Compound, Space group, Case, Theory, Remark, CQ(⁶⁹Ga) [MHz], Voronoi spin population of the atom [electrons]
monoclinic Ga2O3, -, "Ga_i defect, charge +2, spin 1/2, about Cs symmetry, nucleus: Ga with 4 O at 1.86 to 2.00 Å and 1 Ga at 2.49 Å, part of the defect, 2.49 Å from the atom with the most spin", r2SCAN on HSE06 geometries, this charge is never the stable one, -20.7, 0.162
wurtzite GaN, P63mc, "B on Ga's site next to interstitial N, charge 0, spin 1/2, about Cs symmetry, nucleus: Ga with 4 N at 1.91 to 2.01 Å, 2.41 Å from the atom with the most spin, mean of 2 alike", DD-PBE0 on HSE06 geometries, -, 34.7, 0.018
InGaZnO4, "P2/m, No. 10", "V_Ga–Al_Ga pair, Ga and Zn ordered in rows, charge -2, spin 1/2, about Cs symmetry, nucleus: Ga with 4 O at 1.80 to 1.94 Å, 4.09 Å from the atom with the most spin, mean of 2 alike", PBEsol on HSE06 geometries, -, -28.9, 0.000